With rev-vdW-DF2//r2SCAN+rVV10, we obtain for the reaction Al(CH3CN)* + 3 F* → Al vacancy + AlF3(CH3CN)(g) at a top Al atom (originally bonded to 6 F) on six-coordinate site of α-AlF3(01-12) (A = 1.92 nm² per surface cell) (remark: not checked against measurements; a state may be metastable) a desorption energy of the etch product of 4.94 eV.
With HSE06-D3(BJ)//r2SCAN+rVV10, we obtain for the reaction Hf(OiPr)2* + 2 Cl* → Hf vacancy + HfCl2(OiPr)2(g) at a top Hf atom (originally bonded to 4 O and 3 Cl) on chlorinated m-HfO2(-111) with 9.2 Cl/nm² (A = 1.31 nm² per surface cell) (remark: not checked against measurements; includes the strain of a crowded layer; may include a rearrangement of the surface) a desorption energy of the etch product of 2.37 eV.
With r2SCAN+rVV10, we obtain for the reaction Zr(dmae)* + 3 F* → Zr vacancy + ZrF3(dmae)(g) (dmae = 2-dimethylaminoethoxide) at a top Zr atom (originally bonded to 6 F; already out on the surface, 6.4 Å from its lattice site) on F-covered monoclinic ZrO2(-111), 18.0 F atoms/nm² (reconstructed surface, 1.33 nm² cell) (remark: not checked against measurements; the surface has many rebuilt forms, and lower ones may exist; the surface is metastable, as it has a lower form) a desorption energy of the etch product of 3.25 eV.
Calculations on the reaction Al(acnac)3* → Al vacancy + Al(acnac)3(g) (acnac = 4-iminopent-2-en-2-olate) at a top Al atom (originally bonded to 3 F and 3 O) on F-terminated α-Al2O3(0001) (10.2 F/nm²) (reconstructed surface, 1.37 nm² cell) with rev-vdW-DF2//r2SCAN+rVV10 (remark: not checked against measurements; a state may be metastable; crowded by its periodic images; the surface has many rebuilt forms, and lower ones may exist) yield a desorption energy of the etch product of 5.71 eV.
Calculations on the reaction Fe(hfac)* + Cl* → Fe vacancy + FeCl(hfac)(g) at a top Fe atom (originally bonded to 5 Cl) on FeCl2 (10-14) (A = 1.50 nm² per surface cell) with rev-vdW-DF2//r2SCAN+rVV10 (remark: not checked against measurements; includes a rearrangement of the surface; its electronic state is in doubt; the vacancy's form may be peculiar to r2SCAN+rVV10) yield a desorption energy of the etch product of 0.74 eV.
With RPBE//r2SCAN+rVV10, we obtain for the reaction Si(OCH3)4* + 4 H* (on O) → Si vacancy holding 4 H + Si(OCH3)4(g) at a top Si atom (originally bonded to 4 O) on amorphous SiO2 with 1.4 free OH per nm² (A = 1.45 nm² per surface cell) (remark: not checked against measurements; a state may be metastable; another Si also takes a fifth neighbour, which the equation doesn't show; one patch of a glass that a learned potential made; the site is in a strained three-membered ring; the surface is metastable, as it has a lower form) a desorption energy of the etch product of 0.54 eV.
Calculations on the reaction Zn(Me2amd)* + F* → ZnF(Me2amd)(g) (Me2amd = N,N'-dimethylacetamidinate) at the added Zn atom (originally bonded to 5 F) on ZnF2 (110) with one ZnF2 unit added (A = 1.65 nm² per surface cell) with r2SCAN+rVV10 (remark: not checked against measurements) yield a desorption energy of the etch product of 2.98 eV.
With ωB97M-V//r2SCAN+rVV10, we obtain for the reaction MnH* + Cl* → Mn vacancy + MnHCl(g) at a top Mn atom (originally bonded to 5 Cl) on MnCl2(10-14) (1.58 nm² cell) (remark: not checked against measurements) a desorption energy of the etch product of 2.75 eV.
With RPBE//r2SCAN+rVV10, we obtain for the reaction ZrI2* + 2 F* → Zr vacancy + ZrF2I2(g) at a top Zr atom (originally bonded to 6 F) on amorphous ZrF4 model (A = 1.39 nm² per surface cell) (remark: not checked against measurements; one site of one small amorphous model) a desorption energy of the etch product of 0.43 eV.
Calculations on the reaction Mg(dmpe)* + 2 Cl* → Mg vacancy + MgCl2(dmpe)(g) (dmpe = 1,2-bis(dimethylphosphino)ethane) at a top Mg atom (originally bonded to 5 Cl) on MgCl2 (10-14) (A = 1.56 nm² per surface cell) with RPBE//r2SCAN+rVV10 (remark: not checked against measurements) yield a desorption energy of the etch product of 1.21 eV.
Calculations on the reaction Cu(Me2amd)2* → Cu vacancy + Cu(Me2amd)2(g) (Me2amd = N,N'-dimethylacetamidinate) at a top Cu atom (originally bonded to 4 Cl) on CuCl2(001) (1.67 nm² cell) with HSE06-D3(BJ)//r2SCAN+rVV10 (remark: not checked against measurements; a lower magnetic state may exist; a state is an ion pair, not a neutral adsorbed molecule; a state may be metastable; an electron also moves, which the equation doesn't show; its electronic state is in doubt) yield a desorption energy of the etch product of 1.70 eV.
With r2SCAN+rVV10, we obtain for the reaction Sc(py)2* + 3 F* → Sc vacancy + ScF3(py)2(g) (py = pyridine) at a top Sc atom (originally bonded to 6 F) on ScF3(100) at its sixfold site (1.62 nm² cell) (remark: not checked against measurements; a state may be metastable; includes a rearrangement of the surface; the vacancy's form may be peculiar to r2SCAN+rVV10) a desorption energy of the etch product of 4.61 eV.
Calculations on the reaction GaCl3(PEt3)* + 3 H* (on O) → Ga vacancy holding 3 H + GaCl3(PEt3)(g) at a top Ga atom (originally bonded to 3 O) on bare β-Ga2O3(010) (1.37 nm² cell) with HSE06-D3(BJ)//r2SCAN+rVV10 (remark: not checked against measurements; a state may be metastable; the surface is metastable, as it has a lower form) yield a desorption energy of the etch product of 3.26 eV.
Calculations on the reaction Hf(OCH3)3* + F* → HfF(OCH3)3(g) at the added Hf atom (originally bonded to 6 F) on HfF4(100) with one added HfF4 unit (1.52 nm² cell) with rev-vdW-DF2//r2SCAN+rVV10 (remark: not checked against measurements) yield a desorption energy of the etch product of 2.37 eV.
Calculations on the reaction La(OiPr)3* → La vacancy + La(OiPr)3(g) at a top La atom (originally bonded to 9 F) on LaF3 (0001) (A = 1.33 nm² per surface cell) with ωB97M-V//r2SCAN+rVV10 (remark: not checked against measurements) yield a desorption energy of the etch product of 7.41 eV.
Calculations on the reaction Ni(THF)* + 2 Cl* → NiCl2(THF)(g) at the added Ni atom (originally bonded to 4 Cl) on NiCl2 (10-14) with one NiCl2 unit added (A = 1.44 nm² per surface cell) with HSE06-D3(BJ)//r2SCAN+rVV10 (remark: not checked against measurements) yield a desorption energy of the etch product of 1.76 eV.
Calculations on the reaction In(OH)2* + F* → In vacancy + InF(OH)2(g) at a top In atom (originally bonded to 6 F) on InF3 (01-12) (A = 1.17 nm² per surface cell) with RPBE//r2SCAN+rVV10 (remark: not checked against measurements) yield a desorption energy of the etch product of 3.30 eV.
With r2SCAN+rVV10, we obtain for the reaction Sn(CF3COO)4* → Sn vacancy + Sn(CF3COO)4(g) at a top Sn atom (originally bonded to 5 O and 1 F) on surface-fluorinated rutile-type SnO2(110) with an areal F density of 9.3 nm⁻² (A = 1.29 nm² per surface cell) (remark: not checked against measurements; a state may be metastable; sensitive to the slab's thickness) a desorption energy of the etch product of 3.45 eV.
Calculations on the reaction LaBr* + 2 Cl* → La vacancy + LaCl2Br(g) at a top La atom (originally bonded to 8 Cl) on LaCl3 (10-10) (A = 1.96 nm² per surface cell) with ωB97M-V//r2SCAN+rVV10 (remark: not checked against measurements) yield a desorption energy of the etch product of 5.47 eV.
Calculations on the reaction Fe(CH3)* + 2 F* → Fe vacancy + FeF2(CH3)(g) at a top Fe atom (originally bonded to 5 F) on (01-12) FeF3 at the fivefold site (A = 1.33 nm² per surface cell) with HSE06-D3(BJ)//r2SCAN+rVV10 (remark: not checked against measurements; its electronic state is in doubt) yield a desorption energy of the etch product of 3.97 eV.
Calculations on the reaction Ga(OiPr)3* → Ga vacancy + Ga(OiPr)3(g) at a top Ga atom (originally bonded to 5 F) on (01-12) GaF3 at the fivefold site (A = 2.01 nm² per surface cell) with HSE06-D3(BJ)//r2SCAN+rVV10 (remark: not checked against measurements; a state is an ion pair, not a neutral adsorbed molecule; a state may be metastable) yield a desorption energy of the etch product of 4.36 eV.
Calculations on the reaction Ti(NMe2)* + 3 F* → Ti vacancy + TiF3(NMe2)(g) at a top Ti atom (originally bonded to 4 O and 2 F) on (101) facet of anatase TiO2, fluorinated with 10.3 F per nm² (A = 1.16 nm² per surface cell) with rev-vdW-DF2//r2SCAN+rVV10 (remark: not checked against measurements) yield a desorption energy of the etch product of 3.31 eV.
With RPBE//r2SCAN+rVV10, we obtain for the reaction Co(CF3COO)2* + 2 H* (on O) → Co vacancy holding 2 H + Co(CF3COO)2(g) at a top Co atom (originally bonded to 5 O) on adsorbate-free CoO(100) (A = 1.42 nm² per surface cell) (remark: not checked against measurements; a structure isn't fully relaxed; includes a rearrangement of the surface; its electronic state is in doubt) a desorption energy of the etch product of 1.28 eV.
With rev-vdW-DF2//r2SCAN+rVV10, we obtain for the reaction Y(CH3COO)3* + 3 H* (on O) → Y vacancy holding 3 H + Y(CH3COO)3(g) at a top Y atom (originally bonded to 5 O) on clean Y2O3(111) surface of the bixbyite phase (A = 1.94 nm² per surface cell) (remark: not checked against measurements; a state may be metastable) a desorption energy of the etch product of 5.92 eV.